With PBE0@PBE, we obtain for Li3Zn2SbO6 (space group C2/m) a calculated electronic band gap of 5.01 eV.